Computed values

formula & case & functional & remark & E$_{B}$(Cu 2p3/2) (E$_{F}$ = 0, calibrated to one experimental line) [eV] & Cu 2p3/2 core-level shift with respect to the substrate line [eV] & Cu 2p3/2 CLS in the initial-state approximation, relative to the substrate peak [eV] & final-state (screening) contribution to the Cu 2p3/2 binding energy shift from the substrate line [eV] \\
\hline
bare Cu(111) & surface Cu atom (bonded to 9 Cu, and to Cl of the adsorbate; 0.1 Å above the adsorbate-free surface's top heavy atom; one of 3 alike) beside the adsorbed product of the step MoO2Cl2 → MoO2Cl* + Cl*, coverage 1.14 per nm² & r2SCAN ΔSCF on r2SCAN+rVV10 geometries & its lab check passed, but had no case like this; the product may have lower forms & 932.57 & -0.23 & -0.34 & 0.11 \\